Q: What does HSE06+BSE give for NbAlPb2O6 in Fm-3m, No. 225?
A: The refractive index at 589 nm including excitonic effects is 2.760.

Q: What does HSE06+BSE give for cubic ScPb2TaO6 in Fm-3m (at 6 GPa)?
A: The refractive index at 589 nm including excitonic effects is 2.655.
When ScPb2TaO6 (perovskite) at ambient pressure is measured, the refractive index is 2.489 (single crystal, at 590 nm, prism critical angle).

Task: estimate the HSE06+BSE result for lanthanum yttrium oxide (LaYO3) in Imma, No. 74.
Answer: refractive index at 589 nm including excitonic effects 2.132

Q: What does G0W0+BSE give for Bi2Si2O7 in C2/m, No. 12 ((001) biaxial strain, ε = +0.5%)?
A: The refractive index at 589 nm including excitonic effects is 2.068.